Calculated properties

## Bi2Sb4Se2Te7 in Cm, -3% biaxial strain in the (100) plane
PBE+D3(BJ) results
lattice parameter a: 22.70 Å
unit-cell edge length b: 4.128 Å
cell length c: 9.888 Å
D_calc: 7.281 g cm⁻³
average nearest-neighbor distance: 2.959 Å
shortest bond length from Sb to its first coordination sphere: 2.819 Å

## Cd₂STe in No. 156
DFT-PBEsol results
lattice parameter a: 4.337 Å
cell length c: 7.127 Å
D_calc: 5.500 g cm⁻³
average nearest-neighbor distance: 2.592 Å